Simulation summary

Q: What does PBEsol give for Au3MgZn2 (P-3m1)?
A: The Drude plasma energy (along c) is 7.150 eV, the resistivity times mean free path, ρλ (mean over directions) is 9.939 10⁻¹⁶ Ω m², the resistivity times mean free path, ρλ (in the basal plane) is 9.213 10⁻¹⁶ Ω m², the resistivity times mean free path, ρλ (along c) is 11.80 10⁻¹⁶ Ω m², the energy of mixing from AuZn and AuMg in the Pm-3m structure is -14.02 meV/atom and the Poisson's ratio (Hill average) is 0.377.

Q: What does PBEsol give for trigonal Al3Ni2Sc (#164)?
A: The Drude plasma energy (along c) is 4.961 eV, the resistivity times mean free path, ρλ (mean over directions) is 11.04 10⁻¹⁶ Ω m², the resistivity times mean free path, ρλ (in the basal plane) is 11.35 10⁻¹⁶ Ω m², the resistivity times mean free path, ρλ (along c) is 10.47 10⁻¹⁶ Ω m², the Poisson's ratio (Hill average) is 0.333 and the longitudinal speed of sound in a polycrystal is 6.206 km/s.

Q: What does PBEsol give for KPb (P4/mmm) (remark: doubtful)?
A: The Drude plasma energy (along c) is 1.797 eV.

Task: estimate the PBE result for Sc2AlRu3 (P-3m1).
Answer: Drude plasma energy (along c) 4.508 eV, resistivity times mean free path, ρλ (mean over directions) 10.64 10⁻¹⁶ Ω m², resistivity times mean free path, ρλ (in the basal plane) 10.86 10⁻¹⁶ Ω m², resistivity times mean free path, ρλ (along c) 10.24 10⁻¹⁶ Ω m², energy of mixing from ScRu and AlRu in the Pm-3m structure 18.34 meV/atom and Poisson's ratio (Hill average) 0.326

Task: estimate the PBE result for ScAl2Ru3 (P-3m1).
Answer: Drude plasma energy (along c) 3.829 eV, resistivity times mean free path, ρλ (mean over directions) 10.50 10⁻¹⁶ Ω m², resistivity times mean free path, ρλ (in the basal plane) 9.274 10⁻¹⁶ Ω m², resistivity times mean free path, ρλ (along c) 14.26 10⁻¹⁶ Ω m², energy of mixing from ScRu and AlRu in the Pm-3m structure 7.628 meV/atom and Poisson's ratio (Hill average) 0.311